First-principles data

crystal; symmetry; method; result; observed
MgInAlO4; Imma; r2SCAN+rVV10; "ρ 5.08 g/cc; E_hull (compound itself excluded from the hull) 44 meV atom⁻¹; E_coh 5.52 eV/atom"; -
tetragonal HoPt2Si2; P4/nmm; DFT-r2SCAN; "ρ 11.95 g/cc; E_hull (compound itself excluded from the hull) -57 meV atom⁻¹; density of states at the Fermi energy 0.44 per eV per atom"; -
chalcopyrite BeSiAs2; -; DFT-r2SCAN; "ρ 4.10 g/cc; E_hull (compound itself excluded from the hull) -118 meV atom⁻¹; E_coh 3.85 eV/atom"; -
rhombohedral K2Hg(SeO3)2; R-3m; DFT-r2SCAN; "ρ 4.86 g/cc; E_hull (compound itself excluded from the hull) 12 meV atom⁻¹; E_coh 3.41 eV/atom"; -
C14 Laves phase YRe2; -; DFT-PBE; "ρ 13.61 g/cc; E_hull (compound itself excluded from the hull) -167 meV atom⁻¹; E_coh 6.83 eV/atom; density of states at the Fermi energy 0.81 per eV per atom"; -
rhombohedral RbDyO2; R-3m; DFT-r2SCAN; "ρ 6.81 g/cc; E_hull (compound itself excluded from the hull) -110 meV atom⁻¹"; -
half-Heusler ZrPdBi; -; r2SCAN+rVV10; "ρ 9.90 g/cc; E_hull (compound itself excluded from the hull) 141 meV atom⁻¹; E_coh 4.78 eV/atom; density of states at the Fermi energy 0.70 per eV per atom"; -
Li2SO4; I-42d; DFT-r2SCAN; "ρ 2.48 g/cc; E_coh 4.52 eV/atom"; Li2SO4 (P21/c): density 2.22 g/cm³ (298 K)
Ba2OSe; P4/nmm; DFT-r2SCAN; "ρ 5.18 g/cc; E_hull (compound itself excluded from the hull) 27 meV atom⁻¹; E_coh 4.91 eV/atom"; -
rhombohedral Co2CuGa4; R-3m; DFT-r2SCAN; "ρ 8.34 g/cc; E_coh 3.65 eV/atom; density of states at the Fermi energy 0.43 per eV per atom"; -
Na5C2H3Cl5; P2/m; DFT-r2SCAN; "ρ 2.04 g/cc; E_hull (compound itself excluded from the hull) 39 meV atom⁻¹; E_coh 3.70 eV/atom"; -
SrAl6; P42/mnm; DFT-PBEsol; "ρ 2.96 g/cc; density of states at the Fermi energy 0.32 per eV per atom"; -
tetragonal Y4Ti3RuSi4; P-42m; DFT-r2SCAN; "ρ 4.96 g/cc; E_hull (compound itself excluded from the hull) 51 meV atom⁻¹; E_coh 5.39 eV/atom"; -
tetragonal Cd2SCl2; I-42d; DFT-r2SCAN; "ρ 4.63 g/cc; E_hull (compound itself excluded from the hull) 35 meV atom⁻¹; E_coh 2.65 eV/atom"; -
orthorhombic LiPbF3; Amm2; DFT-r2SCAN; "ρ 7.36 g/cc; E_hull (compound itself excluded from the hull) 12 meV atom⁻¹; E_coh 4.20 eV/atom"; -
orthorhombic LaOs2B2; Fddd; DFT-PBEsol; "ρ 11.91 g/cc; density of states at the Fermi energy 0.34 per eV per atom"; -